HSE06 hybrid DFT gives Si diffusion at the SiO2/Si(110) interface via the O–Si⁴⁺–O path (model A, hop around site 27, ∠Si–O–Si = 143° and 151°) a site energy difference (final site minus initial site) of -1.28 eV.
HSE06 hybrid DFT predicts that boron diffusion via Si⁰–Si²⁺–O in Si(001)/SiO2 interface model A (entry 28, d(Si–Si) = 2.35 Å, ∠Si–O–Si = 141°) has a site energy difference (final site minus initial site) of -0.02 eV.
HSE06 hybrid DFT predicts that B hopping along Si⁰-Si³⁺-S(for O) at a Si(110)/SiO2 interface, model C (entry 1: Si-Si 2.43 Å, Si-O-Si 123°) at -3.0% strain with charge +1 has a site energy difference (final site minus initial site) of 0.150 eV.
r2SCAN (CP2K, relaxed, arrangements: 3, force limit: 0.02) gives the Pb jump from Si²⁺ to Si⁴⁺ via S on the O site at a rough SiO2/Si(001) interface (across bridge 26, ∠Si–O–Si = 159°) a site energy difference (final site minus initial site) of 0.160 eV.